Computed values

When Ce at the Al position in rhombohedral GaAlO3 (R32) (1 in 8) is calculated with PBE (remark: doubtful), the substitution energy E_sub is 1.5 eV.

We ran PBEsol on orthorhombic titanium orthosilicate (Cmmm) and found that its computed bandgap is 1.0 eV.

We ran PBE on the (001) surface of NaLuO2 (I41/amd) (7.5 Å film) and found that its EA is 1.5 eV.

We ran PET-OMat-S (machine-learned potential) on the (100) surface of InSn (C2/m) (10.8 Å film) and found that its E_surf is 0.3 J/m².

We ran PBEsol on the (11-20) face of rhombohedral Pb4SnSe5 (R-3m) (4.3 Å film) and found that its IP is 4.7 eV.

When the (100) face of orthorhombic ScAlPAs (Pmn2_1) (8.2 Å film) is calculated with HSEsol (remark: doubtful: the cells may differ in a second way, such as a distortion that only some of them made, so their differences needn't come from the stated change), the computed smallest direct gap is 1.541 eV.

When an isolated sheet of tetragonal nickel(II) selenide (P4/nmm) (3 layers) is calculated with PBE+D3(BJ), the workfunction is 4.8 eV.

We ran PBEsol on B at the C position in hexagonal NbMo2CN2 (P-6m2) (1 in 4) and found that its substitution energy E_sub is -0.5 eV.

We ran MACE-MPA-0 (machine-learned potential) on Al at the Zn position (site 1 of 2) in trigonal ordered Mg0.5Zn0.5O (P3m1) (1 in 8) and found that its substitution energy E_sub is -2.7 eV.

We ran r2SCAN on the (11-20) face of trigonal NiAgIn (P3m1) (4.4 Å film) and found that its avg. NN distance rNN is 2.609 angstrom, its distance between the top and bottom atomic planes of the slab is 2.693 angstrom and its separation of the closest pair of atoms is 2.521 angstrom.

We ran PBEsol on Fe2CoNi5 (Pmmm) and found that its lattice constant a is 3.468 angstrom, its lattice constant b is 3.529 angstrom and its c lattice constant is 6.930 angstrom.

We ran PBE on rhombohedral ordered Sn0.25Si0.25Ge0.5 (R3m) and found that its V/N is 26 Å³/atom.